{"formula": "PdSn3Bi3", "sg": "I4mm", "xc": "LDA", "remark": "doubtful: it includes the strain energy of another functional's geometry", "heat of formation [eV per atom]": -0.04}
{"formula": "NbCu7", "sg": "Fm-3m, #225", "xc": "PBEsol", "heat of formation [eV per atom]": 0.23}
{"formula": "CaPdGe", "sg": "P21/c, #14", "xc": "HSE06", "heat of formation [eV per atom]": -0.86}
{"formula": "Mg2MnWO6", "sg": "P21/c, #14", "xc": "PBEsol", "heat of formation [eV per atom]": -2.28}
{"formula": "FeHf2Si2", "sg": "Immm", "xc": "TM", "remark": "doubtful: it includes the strain energy of another functional's geometry", "heat of formation [eV per atom]": -0.89}
{"formula": "LiO2Cl", "sg": "Cmcm, #63", "xc": "SevenNet-0 (machine-learned potential)", "remark": "doubtful: it relaxed to a cell whose proportions differ from the given one's by over 8%", "heat of formation [eV per atom]": -0.72}
{"formula": "LaNi4In", "sg": "Cmmm, #65", "xc": "PBEsol", "heat of formation [eV per atom]": -0.32}
{"formula": "La2S2Te", "sg": "I4/mmm, #139", "xc": "AM05", "remark": "doubtful: it includes the strain energy of another functional's geometry", "heat of formation [eV per atom]": -1.77}
{"formula": "LiAgSO4", "sg": "I-4, #82", "xc": "PBEsol", "heat of formation [eV per atom]": -1.45}
{"formula": "Mn2MoN", "sg": "P-6m2, #187", "xc": "r2SCAN+rVV10", "remark": "doubtful: it includes the strain energy of another functional's geometry", "heat of formation [eV per atom]": -0.08}
{"formula": "MgCo6As4", "sg": "P-6m2, #187", "xc": "r2SCAN", "remark": "doubtful: it includes the strain energy of another functional's geometry", "heat of formation [eV per atom]": -0.17}
{"formula": "NiCo3", "sg": "P4/mmm, #123", "xc": "PBEsol", "heat of formation [eV per atom]": 0.12}
{"formula": "BeCdSi2As4", "sg": "I-4, #82", "xc": "PBEsol", "heat of formation [eV per atom]": -0.11}
{"formula": "FeRh2Al3", "sg": "P4/mmm", "xc": "optB86b-vdW", "heat of formation [eV per atom]": -0.85}
{"formula": "MgCdSe2", "sg": "R-3m, #166", "xc": "r2SCAN", "heat of formation [eV per atom]": -1.04}
{"formula": "Cr3Pt12Al", "sg": "P4/mmm, #123", "xc": "r2SCAN", "heat of formation [eV per atom]": -0.43}